compound	space group	case	functional	result	expt.
Li₂PdH₄	I4/mmm	(101) facet, 11.0 Å thin film	LDA	surface energy per unit area 0.3 J m-2	-
GaAlO₃	R3	Si dopant on an Al site (Si_Al) (site 2 of 2), substituted fraction x = 1/8	PBEsol	substitutional energy 3.1 eV	-
vacancy-ordered double perovskite rubidium hexachlorostannate	-	(111) facet, 11.7 Å thin film	PBEsol	ionization energy 6.9 eV	-
GaF3	R-3c	Hg substituting for Ga, 1 in 8	r2SCAN	computed largest eigenvalue gap in the neighborhood of the Fermi level 4.293 eV; computed HOMO-LUMO gap 0.000 eV	undoped GaF3 (rhombohedral, R-3c): band gap 9.6 eV